ScInPb6 (Fm-3m)
functional: r2SCAN+rVV10
cell volume per atom: 28.1 Å³/atom

Na₄SnSb₃ (No. 38)
functional: r2SCAN+rVV10
cell volume per atom: 25.8 Å³/atom

LiCdF₃ (No. 161)
functional: r2SCAN
cell volume per atom: 11.5 Å³/atom

Ba₃SnS₄ (No. 160)
functional: r2SCAN+rVV10
cell volume per atom: 31.4 Å³/atom